{"compound": "Cu7BiO12", "space_group": "Im-3, no. 204", "system": "neutral V_Cu defect (6-fold site), 40-atom cell", "method": "r2SCAN+SOC", "near-Fermi-level density of states (DOS, window half-width ≈ 0.4 eV) [states/eV per atom]": 0.465}
{"compound": "Mg19Sn2In3", "space_group": "P1, no. 1", "system": "middle pair", "method": "LDA", "near-Fermi-level density of states (DOS, window half-width ≈ 0.4 eV) [states/eV per atom]": 0.440}
{"compound": "Sn4SiGe5", "space_group": "Cm, no. 8", "system": "Sb_Sn defect (site 2 of 4), 1 in 12", "method": "PBEsol", "near-Fermi-level density of states (DOS, window half-width ≈ 0.4 eV) [states/eV per atom]": 0.184}
{"compound": "TaNbN2", "space_group": "P-62m, no. 189", "method": "r2SCAN", "near-Fermi-level density of states (DOS, window half-width ≈ 0.4 eV) [states/eV per atom]": 0.068}
{"compound": "Cu11In9", "space_group": "P2/m, no. 10", "system": "Cd_In defect (site 1 of 5), 1 in 18", "method": "PBEsol", "near-Fermi-level density of states (DOS, window half-width ≈ 0.4 eV) [states/eV per atom]": 0.255}
{"compound": "Hf6CN", "space_group": "P-31c", "method": "r2SCAN+SOC", "near-Fermi-level density of states (DOS, window half-width ≈ 0.4 eV) [states/eV per atom]": 0.662}
{"compound": "Sc5P4O", "space_group": "I4, no. 79", "system": "La_Sc defect (13-fold site), 1 in 15", "method": "r2SCAN", "near-Fermi-level density of states (DOS, window half-width ≈ 0.4 eV) [states/eV per atom]": 0.226}
{"compound": "YNi4In", "space_group": "F-43m, no. 216", "system": "neutral V_In defect, 24-atom cell", "method": "MGGAC", "near-Fermi-level density of states (DOS, window half-width ≈ 0.4 eV) [states/eV per atom]": 0.775}